Computed values

| formula | method | remark | segregation energy from its most stable site in bulk Rh (negative if bound) [eV] |
|---|---|---|---|
| yttrium diffusion along the Σ5 (210)[001] symmetric tilt grain boundary in fcc rhodium | r²SCAN | this method missed its lab check | -2.02 |